Computed values

InGa2AlO6 (space group Cm) by DFT-PBE → directional harmonic mean hole mass ⟨1/mh*⟩⁻¹ 5.573 m0
LiPO2 (space group P3m1) by PBE+D3(BJ) → atomic volume 11.9 Å3/atom
As3Ga2In4P3 (space group Cm), -1.5% strain applied along the [001] axis by DFT-PBEsol → atomic volume 24.7 Å3/atom
barium aluminum zirconium oxide (BaAl2ZrO6) (space group R32) by DFT-PBE → atomic volume 11.2 Å3/atom